{"compound": "β-silicon nitride", "space_group": "No. 176", "system": "substitutional O impurity at the N site (O_N), N 2c site on the threefold axis, +1 charge state, free-carrier scattering neglected, defect concentration 1 × 10²⁰ cm⁻³, directionally averaged", "method": "PBEsol (partly with r2SCAN force constants) + T-matrix and Boltzmann transport", "remark": "the same calculation in r2SCAN missed its lab check on dopants that give free carriers; the defect's scattering is probably a little low; this method makes the pure crystal's conductivity far too high", "thermal conductivity (lattice part, 200 K) [W/(m·K)]": 261, "thermal conductivity (lattice part, 400 K) [W/(m·K)]": 103, "thermal conductivity (lattice part, 600 K) [W/(m·K)]": 62.7}
{"compound": "4H-silicon carbide", "space_group": "No. 186", "system": "W in an interstitial position (W_i), direction-averaged, 4H stacking, 1 × 10²⁰ uncharged defects per cm³", "method": "HSE06 (partly with r2SCAN force constants) + T-matrix and Boltzmann transport", "remark": "the same calculation in r2SCAN missed its lab check; from a small supercell, whose images affect the defect strongly", "thermal conductivity (lattice part, 200 K) [W/(m·K)]": 148, "thermal conductivity (lattice part, 400 K) [W/(m·K)]": 84.8, "thermal conductivity (lattice part, 600 K) [W/(m·K)]": 64.4}
{"compound": "ZnInGaO4 (indium gallium zinc oxide)", "space_group": "No. 160", "system": "substitutional Ca impurity at the Ga site (Ca_Ga), ordered structure, charge state -1, phonon-carrier scattering neglected, defect concentration 1×10²⁰ cm⁻³, directionally averaged", "method": "PBEsol (partly with r2SCAN force constants) + T-matrix and Boltzmann transport", "remark": "the same calculation in r2SCAN missed its lab check on dopants that give free carriers; the defect's scattering is probably a little low; the real, disordered material conducts heat much less well", "thermal conductivity (lattice part, 200 K) [W/(m·K)]": 34.5, "thermal conductivity (lattice part, 400 K) [W/(m·K)]": 14.9, "thermal conductivity (lattice part, 600 K) [W/(m·K)]": 9.48}
{"compound": "cubic diamond (carbon)", "system": "Au at a substitutional site (Au_C), charge state -1, 2 unpaired electrons, free-carrier scattering neglected, defect concentration 1 × 10²⁰ cm⁻³", "method": "PBEsol (partly with r2SCAN force constants) + T-matrix and Boltzmann transport", "remark": "the same calculation in r2SCAN missed its lab check on dopants that give free carriers; leaves out scattering by the defect's spin or reorientation; rough, as its spin state depends on the k-points", "thermal conductivity (lattice part, 200 K) [W/(m·K)]": 233, "thermal conductivity (lattice part, 400 K) [W/(m·K)]": 308, "thermal conductivity (lattice part, 600 K) [W/(m·K)]": 311}
{"compound": "MgO (magnesium oxide)", "space_group": "No. 225", "system": "C in an interstitial position (C_i), defect conc. 1E20/cm³, zero charge, 2 unpaired e⁻", "method": "r2SCAN + T-matrix and Boltzmann transport", "remark": "this method missed its lab check; leaves out scattering by the defect's spin or reorientation", "thermal conductivity (lattice part, 200 K) [W/(m·K)]": 55.8, "thermal conductivity (lattice part, 400 K) [W/(m·K)]": 30.3, "thermal conductivity (lattice part, 600 K) [W/(m·K)]": 20.4}
{"compound": "zinc-blende gallium phosphide", "system": "substitutional In impurity at the Ga site (In_Ga), charge state 0, 1×10²⁰ defects per cm³", "method": "r2SCAN + T-matrix and Boltzmann transport", "remark": "this method missed its lab check", "thermal conductivity (lattice part, 200 K) [W/(m·K)]": 76.1, "thermal conductivity (lattice part, 400 K) [W/(m·K)]": 39.4, "thermal conductivity (lattice part, 600 K) [W/(m·K)]": 27.1}
{"compound": "wurtzite aluminum nitride", "space_group": "No. 186", "system": "substitutional W impurity at the Al site (W_Al), defect charge +3, conc. 1E20 cm-3, w/o free-carrier scattering, directional avg.", "method": "r2SCAN + T-matrix and Boltzmann transport", "remark": "this method missed its lab check on dopants that give free carriers; the defect's scattering is probably a little low", "thermal conductivity (lattice part, 200 K) [W/(m·K)]": 112, "thermal conductivity (lattice part, 400 K) [W/(m·K)]": 74.7, "thermal conductivity (lattice part, 600 K) [W/(m·K)]": 58.2}
{"compound": "cubic indium phosphide", "space_group": "No. 216", "system": "substitutional As impurity at the In site (As_In), charge +2, defect conc. 1E20 cm-3, w/o free-carrier scattering", "method": "PBEsol (partly with r2SCAN force constants) + T-matrix and Boltzmann transport", "remark": "the same calculation in r2SCAN missed its lab check on dopants that give free carriers; the defect's scattering is probably a little low", "thermal conductivity (lattice part, 200 K) [W/(m·K)]": 41.0, "thermal conductivity (lattice part, 400 K) [W/(m·K)]": 20.8, "thermal conductivity (lattice part, 600 K) [W/(m·K)]": 13.4}